DFT results

Formula, System, Functional, Remark, Net s spin on the atom (in its PAW sphere) [electrons]
amorphous In-Ga-Zn oxide (In:Ga:Zn = 3:2:1), "H atom (neighbours Zn at 1.74 Å (which has 4 O), Zn at 1.80 Å (4 O); nearest O at 2.55 and 2.60 Å) at an O vacancy with one H 2.8 Å away (charge 0; as H on metal; the missing O was bonded to 1 In, 1 Ga and 2 Zn; the metals nearest to the vacant site are Ga at 2.0 Å, In at 2.0 Å, Zn at 2.2 Å, Zn at 2.5 Å and In at 3.6 Å)", HSE06 on r²SCAN geometries, a learned potential made the glass; it may ionize in a larger cell; this form is never the stable one in HSE06, 0.023